| crystal | symmetry | case | functional | volume [Å³/atom] |
|---|---|---|---|---|
| CdZn7S6Te2 | P3m1 | +1.5% biaxial strain in the (11-20) plane | PET-OMAD-S (machine-learned potential) | 22.4 |
| ZnCdSeTe | #156 | -0.5% isotropic strain within the (0001) plane | PET-OMat-S (machine-learned potential) | 29.6 |